First-principles data

| compound | system | method | remark | result |
|---|---|---|---|---|
| clean W(110) surface | reaction SiH2(NEt2)2 → SiH(NEt2)2* + H* (SiH2(NEt2)2 = bis(diethylamino)silane) at a full inhibitor layer of aniline (bound by aniline → C6H6N* + ½ H2; 2.7 per nm²), less one molecule per cell,, 1.48 nm² supercell, gas pressure 10 Pa | transition-state theory on rev-vdW-DF2//r²SCAN+rVV10 | not checked against measurements; an unconfirmed saddle; with estimated vibrations | log10(k_−1/s⁻¹) for the reverse step at 250 °C 12.6; log10 of the reactive uptake coefficient at 250 °C 0.0 |
| bare TiN(100) slab | reaction [C4H9S]* + Si2Cl6 → Cl* + [C4H9S]Si(SiCl3)Cl2 at a full inhibitor layer of butanethiol (bound by BuSH → C4H9S* + ½ H2; 5.6 per nm²), less one molecule per cell,, 1.78 nm² supercell, gas pressure 10 Pa | transition-state theory on optB88-vdW//r²SCAN+rVV10 | not checked against measurements; other bonds change too; the reference layer relaxed to a lower form; with estimated vibrations | log10(k_−1/s⁻¹) for the reverse step at 400 °C 1.1 |
| clean Ir(111) surface | reaction HfCp(NMe2)3 → C11H22HfN3* + H* (by C-H scission; HfCp(NMe2)3 = (cyclopentadienyl)tris(dimethylamido)hafnium), 1.02 nm² supercell, gas pressure 10 Pa | transition-state theory on optB88-vdW//r²SCAN+rVV10 | r2SCAN+rVV10 missed its lab check on sticking probabilities; crowded by its periodic images | log10(k_−1/s⁻¹) for the reverse step at 250 °C 5.3; log10 of the reactive uptake coefficient at 250 °C 0.0 |
| Si₀.₅Ge₀.₅(100) whose mixed Si-Ge dimers bear OH on Si and H on Ge, on alternating sides of the row | reaction Ge-H* + RuO4 → Ge-(RuO4·H)*, 1.22 nm² supercell, gas pressure 10 Pa | transition-state theory on r²SCAN+rVV10 | this method missed its lab check on sticking probabilities; a lower, reacted state exists; its electronic state is in doubt; one random arrangement of the alloy | log10(k_−1/s⁻¹) for the reverse step at 250 °C -10.4; log10 of the reactive uptake coefficient at 250 °C 0.0 |
| amorphous Si3N4 with 4.3 NH2 and 4.3 NH per nm² | reaction N-H* + HfCl4 → N-HfCl3* + HCl at a full inhibitor layer of (3-aminopropyl)triethoxysilane (bound by APTES → SiC9H22NO3* + H*; 1.7 per nm²), 1.16 nm² cell, gas at 10 Pa | transition-state theory on rev-vdW-DF2//r²SCAN+rVV10 | not checked against measurements; its edge-sharing tetrahedra may be unusually reactive; one patch of a glass that a learned potential made; other bonds change too; the reference layer relaxed to a lower form; the slab has a lower form; with estimated vibrations | log10(k_−1/s⁻¹) for the reverse step at 250 °C 9.2; Arrhenius desorption energy E_des of the gaseous product, T = 250 °C 0.75 eV; log10 k_des (k_des in s⁻¹) for the gaseous product at 250 °C 8.5 |
| OH-terminated amorphous HfO₂ (6.7 OH nm⁻²) | reaction O-H* + MoCl5 → O-MoCl4* + HCl at a full inhibitor layer of bis(dimethylamino)dimethylsilane (bound by SiMe2(NMe2)2 + H* → SiC4H12N* + C2H7N; 1.7 per nm²), less one molecule per cell,, 1.19 nm² supercell, gas pressure 10 Pa | transition-state theory on optB88-vdW//r²SCAN+rVV10 | not checked against measurements; an unconfirmed saddle; one patch of a glass that a learned potential made; with estimated vibrations | log10(k_−1/s⁻¹) for the reverse step at 400 °C 9.7; log10 of the reactive uptake coefficient at 400 °C 0.0 |
| amorphous Al2O3 with 7.2 F per nm² | reaction Hf(OtBu)4 → Hf(OtBu)3* + OtBu* (Hf(OtBu)4 = tetrakis(tert-butoxo)hafnium), 2.22 nm² cell, gas at 10 Pa | transition-state theory on rev-vdW-DF2//r²SCAN+rVV10 | this method missed its lab check on sticking probabilities; a higher saddle may lie on the way; an unconfirmed saddle; one patch of a glass that a learned potential made; the slab has a lower form; with estimated vibrations | log10(k_−1/s⁻¹) for the reverse step at 250 °C -1.3; log10 of the reactive uptake coefficient at 250 °C 0.0 |
| clean C54-TiSi₂(001) surface | reaction Hf(NMe2)4 → C8H23HfN4* + H* (by C-H scission; Hf(NMe2)4 = tetrakis(dimethylamido)hafnium) at a full inhibitor layer of 3-hexyne (bound by hexyne → C6H9* + H*; 2.6 per nm²), less one molecule per cell,, 1.57 nm² supercell, gas pressure 10 Pa | transition-state theory on optB88-vdW//r²SCAN+rVV10 | not checked against measurements; from a constrained structure, not a true saddle; the slab has a lower form; with estimated vibrations | log10(k_−1/s⁻¹) for the reverse step at 250 °C 3.2; log10 of the reactive uptake coefficient at 250 °C -3.8 |
| clean Pt(111) surface | reaction Ru(cymene)(chd) → Ru(chd)* + cymene* (Ru(cymene)(chd) = (1,3-cyclohexadiene)(p-cymene)ruthenium), 1.07 nm² supercell, gas pressure 10 Pa | transition-state theory on rev-vdW-DF2//r²SCAN+rVV10 | this method missed its lab check on sticking probabilities; from a constrained structure, not a true saddle; its electronic state is in doubt; with estimated vibrations | log10(k_−1/s⁻¹) for the reverse step at 250 °C 5.0 |
| model SiOCH: methylated a-SiO₂, 2.8 Si-CH₃ nm⁻², 1.4 OH nm⁻² | reaction O-H* + Ru(acac)2(CO)2 → O-Ru(acac)(CO)2* + Hacac (Ru(acac)2(CO)2 = bis(acetylacetonato)dicarbonylruthenium) at a full inhibitor layer of acetic acid (bound by AcOH + OH* → C2H3O2* + H2O; 0.7 per nm²), 1.45 nm² supercell, gas pressure 10 Pa | transition-state theory on rev-vdW-DF2//r²SCAN+rVV10 | not checked against measurements; from a constrained structure, not a true saddle; one patch of a glass that a learned potential made; the slab may have a lower form; the top may be a constrained point on the way into the layer; with estimated vibrations | log10(k_−1/s⁻¹) for the reverse step at 250 °C 8.5; log10 of the reactive uptake coefficient at 250 °C -18.7 |
| bare Ru(0001) | reaction C6H9* + H2O → BuCCH + OH* at a full inhibitor layer of 1-hexyne (bound by BuCCH → C6H9* + ½ H2; 6.3 per nm²), 1.57 nm² cell, gas at 10 Pa | transition-state theory on r²SCAN+rVV10 | this method missed its lab check on layers' densities and losses; a higher saddle may lie on the way; a lower path may exist; other bonds change too | log10(k_−1/s⁻¹) for the reverse step at 250 °C 5.6 |
| clean Cu(111) surface | reaction Ru(tmm)(CO)3 → Ru(tmm)(CO)2* + CO* (Ru(tmm)(CO)3 = tricarbonyl(trimethylenemethane)ruthenium) at a full inhibitor layer of hexafluoroacetylacetone (enol) (bound by Hhfac → C5HO2F6* + ½ H2; 2.7 per nm²), less one molecule per cell,, 1.48 nm² supercell, gas pressure 10 Pa | transition-state theory on r²SCAN+rVV10 | not checked against measurements; the inhibitors move aside, over an unknown barrier; with estimated vibrations | log10(k_−1/s⁻¹) for the reverse step at 250 °C 6.2 |
| hydroxylated rutile SnO2(110), with 4.7 terminal OH and 4.7 bridging OH per nm² | reaction O-H* + MoF6 → O-MoF5* + HF, 1.29 nm² cell, gas at 10 Pa | transition-state theory on rev-vdW-DF2//r²SCAN+rVV10 | this method missed its lab check on sticking probabilities; a lower path may exist; a proton moves first, over the path's highest saddle; other bonds change too; sensitive to the slab's thickness | log10(k_−1/s⁻¹) for the reverse step at 250 °C 10.0; log10 of the reactive uptake coefficient at 250 °C -3.8 |
| hydroxylated monoclinic ZrO2(-111), with 4.5 bridging OH per nm², carrying the product of O-H* + Ru(EtCp)(dmpd) → O-Ru(EtCp)* + Hdmpd | reaction Ru(EtCp)* + H2 → RuH(EtCp)* + H* (with that H on an atom that held the fragment), 1.33 nm² supercell, gas pressure 10 Pa | transition-state theory on optB88-vdW//r²SCAN+rVV10 | not checked against measurements; a barrierless path may exist; the reference surface relaxed to a lower form; the surface rearranged as it relaxed; with estimated vibrations | log10(k_−1/s⁻¹) for the reverse step at 250 °C 4.9 |
| bare Pnma-NiSi(010) (b < a, c) | reaction C4H9S* → C4H9* + S* at a full inhibitor layer of butanethiol (bound by BuSH → C4H9S* + H*; 4.4 per nm²), supercell area of 1.13 nm² | transition-state theory on rev-vdW-DF2//r²SCAN+rVV10 | r2SCAN+rVV10 missed its lab check on layers' densities and losses; a lower path may exist; the products may lie far above their lowest places; the slab has a lower form; with estimated vibrations | log10(k_−1/s⁻¹) for the reverse step at 250 °C 8.8 |
| clean Ta(110) surface | reaction Ru(EtCp)2 → C14H17Ru* + H* (by C-H scission; Ru(EtCp)2 = bis(ethylcyclopentadienyl)ruthenium), 1.23 nm² supercell, gas pressure 10 Pa | transition-state theory on rev-vdW-DF2//r²SCAN+rVV10 | this method missed its lab check on sticking probabilities; with estimated vibrations | log10(k_−1/s⁻¹) for the reverse step at 250 °C 3.5; log10 of the reactive uptake coefficient at 250 °C 0.0 |